Calculated properties

compound; theory; result
W-terminated WC(0001)–Pd(111) interface; r2SCAN+rVV10; "work of separation 5.12 J/m²; work of adhesion (capped at twice the metal surface energy) 3.78 J/m²; contact angle θ 0 °; interfacial separation 2.22 Å"
Fm-3m SrS(100) on Fd-3m Si(100); r2SCAN+rVV10; "shortest interatomic distance across the interface 2.28 Å; interfacial dipole -2.15 eV"